First-principles data

## In7N3Sb2As2 (P1), at 0.5 gigapascals
r2SCAN results
change in volume: -0.653 %

## La2NiGa10 (I4/mmm)
PBEsol results
volume: 18.5 Å³ per atom

## HfTaV2C4 (C2/m), +4.5% strain along [100], no Poisson relaxation
PET-MAD-S 1.6 (machine-learned potential) results
energy relative to the unstrained cell: 23.89 meV/atom
uniaxial stress, positive in tension: 16.06 GPa

## KMgIrCl6 (P312)
PBEsol results
remark: without LO-TO splitting
highest zone-center phonon: 331 cm⁻¹

## C2Br3N (P21/c), at 1.5 gigapascals
rVV10 results
theoretical smallest direct gap: 2.761 eV

## Ta4IrZn3 (Pmmm)
optB88-vdW results
theoretical band gap: 0.00 eV

## BaAg2GeSi (I4mm)
PBEsol results
density of states within about 0.2 eV of the Fermi level: 0.362 states/eV per atom

## PuIn3 (Pm-3m)
LDA results
density of states within about 0.4 eV of the Fermi level: 1.612 states/eV per atom
largest spin moment on one atom: 5.282 μB

## Pt6FeCo5 (Immm)
PBEsol+DMFT results
largest lasting moment of a d shell in the paramagnet: 2.723 μB
largest instantaneous moment of a d shell: 2.905 μB

## HfPo (F-43m)
r2SCAN+SOC results
density of states within about 0.2 eV of the Fermi level: 1.568 states/eV per atom
energy relative to the NiAs type structure: 782.8 meV/atom

## As2Se3 (arsenic triselenide), two-dimensional crystal, biaxial in-plane strain ε = +2.4%
LDA results
electron affinity: 4.87 eV

## Cr4Cd2CAs (P-3m1)
PET-OMat-S (machine-learned potential) results
remark: not the ground state; doubtful: it relaxed to a cell whose proportions differ from the given one's by over 8%
shear modulus (Hill average): 45.92 GPa
Young's modulus (Hill average): 111.6 GPa
elastic constant C11: 121.7 GPa
elastic constant C12: 31.11 GPa
elastic constant C13: 38.78 GPa
elastic constant C33: 128.6 GPa

## Cd6S4SeTe (P3m1)
r2SCAN results
volume: 27.5 Å³ per atom

## Pt2AgCu3Al2 (R3m)
PBEsol results
volume: 13.6 Å³ per atom

## NiIn4Ag (P4/mmm), +1% biaxial strain parallel to (001)
r2SCAN-L results
density of states within about 0.2 eV of the Fermi level: 0.416 states/eV per atom

## SrZrO3 (strontium zirconate) (Cmcm), sheared by +1.8% between the [100] and [001] axes
PBEsol results
energy relative to the unstrained cell: 1.145 meV/atom
shear stress: 1.497 GPa

## Ti2Co2SiGe (P21/m), at 8 GPa
HSE06 results
theoretical band gap: 0.00 eV

## FePt2Pd (Pmmm), same cell size and shape as FePt2Ni
WC results
density of states within about 0.2 eV of the Fermi level: 0.991 states/eV per atom
mean Fermi velocity: 3.679 10⁵ m/s
spin polarisation near the Fermi level: 9.63 %
largest spin moment on one atom: 2.869 μB

## Y2Mn2Ga2B (C2/m), +0.5% biaxial strain parallel to (100)
AM05 results
density of states within about 0.2 eV of the Fermi level: 0.632 states/eV per atom

## Mg2Al (Pnma)
SevenNet-l3i5 (machine-learned potential) results
shear modulus (Hill average): 11.42 GPa
Young's modulus (Hill average): 31.41 GPa
energy relative to the C2/c structure: 7.51 meV/atom
Poisson's ratio (Hill average): 0.375
longitudinal speed of sound in a polycrystal: 5.328 km/s
transverse speed of sound in a polycrystal: 2.382 km/s

## K2HgGeSe4 (I-42m)
r2SCAN results
theoretical smallest direct gap: 1.908 eV

## Co5Ir (P4/mmm)
LDA results
magnetic moment: 1.28 μB per atom

## FeAuSb4 (P2/m)
PBEsol results
density of states within about 0.2 eV of the Fermi level: 0.477 states/eV per atom

## weberite-type La3NbO7 (Pnma), (100)-plane biaxial strain: +2.4%, cell clamped out of plane
r2SCAN results
lowest optical phonon at the zone centre (negative if imaginary): 53.68 cm⁻¹
mean electronic relative permittivity: 4.494
long-wavelength refractive index (mean over directions): 2.120